Simulation summary

Within DFT-PBEsol, monoclinic CaRhZn (C2/m, No. 12) (remark: doubtful: it relaxed to a cell whose proportions differ from the given one's by over 8%) is found to have a DOS near EF (about ±0.4 eV) of 0.573 states/eV per atom.
Within rMS-RPBEl, a neutral V_{Pd} center (site 4 of 5) in tetragonal WPd₁₂In₃ (P4/mmm, No. 123) (32-atom cell) is found to have a DOS near EF (about ±0.4 eV) of 0.543 states/eV per atom.
A Ti_{Sc} center in L21 ScNi₂Ga (1 in 8) was studied in DFT-HSE06, where its DOS near EF (about ±0.4 eV) equals 0.458 states/eV per atom.
A Ga_{In} center (site 1 of 2) in tetragonal Au₁₂CuIn₃ (P4/mmm, No. 123) (1 in 6) was studied in r2SCAN+SOC, where its DOS near EF (about ±0.4 eV) equals 0.319 states/eV per atom.
Within DFT-r2SCAN, orthorhombic ordered Ta₀.₇₅Nb₀.₂₅Au₂ (Immm, No. 71) is found to have a DOS near EF (about ±0.4 eV) of 0.324 states/eV per atom, a Hill shear modulus of 67.66 GPa, an E_Hill of 182.9 GPa, an energy of mixing ΔE_mix (reference states: NbAu₂ and TaAu₂, both in space group P6/mmm) of -1.263 meV/atom, a Poisson's ratio (Hill) of 0.352 and a polycrystalline longitudinal sound velocity of 4.069 km s⁻¹.
A neutral Ta vacancy in TaNb6Pd (I4/mmm) (32-atom cell) was studied in DFT-r2SCAN, where its DOS near EF (about ±0.4 eV) equals 0.942 states/eV per atom.
Within DFT (LDA), a Mo_{W} center in cubic WIrO₆ (Fm3̄m, No. 225) (1 in 4) (remark: doubtful) is found to have a DOS near EF (about ±0.4 eV) of 0.506 states/eV per atom.
Within DFT-PBEsol, an Y_{La} center in rhombohedral La₂Pt₆PdB (R3̄m, No. 166) (1 in 8) is found to have a DOS near EF (about ±0.4 eV) of 0.526 states/eV per atom.
A Cu_{Fe} center in tetragonal ScFe₄P₂ (P4₂/mnm, No. 136) (1 in 16) was studied in r2SCAN+rVV10, where its DOS near EF (about ±0.4 eV) equals 0.534 states/eV per atom, its spin polarization P close to the Fermi level equals -37.67 %, its total spin moment per cell equals 37.08 μB and its largest local magnetic moment (spin contribution) equals 2.681 μB.
Within DFT (LDA), a neutral V_{Ge} center (site 2 of 2) in monoclinic Si₄C₃Ge (Pm, No. 6) (32-atom cell) is found to have a DOS near EF (about ±0.4 eV) of 0.121 states/eV per atom.
Within optB88-vdW, a C_{N} center (site 1 of 4) in tetragonal ZrTi₆N₇ (I4/mmm, No. 139) (14.3% C) is found to have a DOS near EF (about ±0.4 eV) of 0.391 states/eV per atom.
orthorhombic HfCoGe (Pnma, No. 62) was studied in MS1, where its DOS near EF (about ±0.4 eV) equals 0.647 states/eV per atom.